Boltzmann equation in r2SCAN, with Ga's mass set to 27 run on GaAl2N3 in #36, temperature: 300, mass of: Ga, mass: 27.0 finished: share of κ_lat due to interband phonon tunnelling at 300 K (r2SCAN, Boltzmann equation, mass substitution on one element) = 0.51 %, relative weight of four-phonon processes in the scattering of heat-conducting phonons at 300 K after changing the mass of one atomic species (r2SCAN Boltzmann transport) = 2.0 %, phonon mean free path at 50% cumulative lattice thermal conductivity at 300 K (BTE, r2SCAN, one element's mass changed) = 405.1 nm, κ_L along a at 300 K (BTE, r2SCAN, one element's mass modified) = 238.50 W/m-K, κ_l,b (300 K, BTE, r2SCAN, mass substitution on one element) = 255.84 W/m-K, κ_ph ∥ c (300 K, phonon BTE, DFT-r2SCAN, modified mass for one element) = 242.05 W/m-K
r2SCAN+rVV10 run on Ag2HgSiS4 in I-42m, (110) surface finished: surface energy σ = 0.52 J/m²
r2SCANh run on Zn2SeS in #115 finished: E_f = -0.96 eV per atom
r²SCAN run on Mg3MoO6 in #146 finished: E_f = -2.66 eV per atom